Computed values

r2SCAN gives Au substituting for Pd in Heusler ScPd2In (Fm-3m) (1 in 16) an a of 6.545 Å, a mean dopant-site bond length (CN = 8) of 2.860 Å and a relative change in volume per atom of 0.586 %. vdW-DF2 gives Mg6Tl3InGa6 (#5) (remark: doubtful: it includes the strain energy of another functional's geometry) a mixing energy relative to Mg3In2Ga3 and Mg3Tl2Ga3 in the Immm structure of 3.028 meV/atom.